First-principles data

| crystal | case | functional | remark | nearest-neighbour Be–O distance, charge state +2 [Å] | beryllium displacement from the lattice site in the +2 charge state [Å] | nearest-neighbour Be–O distance, charge state 0 [Å] | beryllium displacement from the lattice site in the 0 charge state [Å] | nearest-neighbour Be–O distance, charge state -1 [Å] | beryllium displacement from the lattice site in the -1 charge state [Å] |
|---|---|---|---|---|---|---|---|---|---|
| Y3Al5O12 garnet | substitutional Be on the Al site (Be_Al), 24d Wyckoff site with 4 oxygen neighbors, average site–O distance 1.77 Å | DFT-r2SCAN | this charge state isn't settled | 1.51 | 0.57 | 1.66 | 0.13 | 1.71 | 0.00 |